Calculated properties

1. rearranged form of amorphous Si3N4 with NH2 and NH, then modified (added HF: 1.7 per nm²), recoil ejection of Si(NH2)2 from the surface, kick along the outward normal to the group Si(NH2)2 as a whole, which has 2 Si-N bonds to the surface and whose Si lies 1.98 Å below the highest atom, 1.16 nm² cell at 0 K, one trajectory after a recoil of 13.83 eV: r2SCAN molecular dynamics (remark: a learned potential made the glass) force pulling the Si(NH2)2 fragment back toward the surface at 8.11 fs 7.21 eV/Å, force pulling the Si(NH2)2 fragment back toward the surface at 16.86 fs 7.92 eV/Å, force pulling the Si(NH2)2 fragment back toward the surface at 28.86 fs 7.15 eV/Å, force pulling the Si(NH2)2 fragment back toward the surface at 48.36 fs 2.33 eV/Å, force pulling the Si(NH2)2 fragment back toward the surface at 78.3 fs 0.32 eV/Å, force pulling the Si(NH2)2 fragment back toward the surface at 114.73 fs 0.10 eV/Å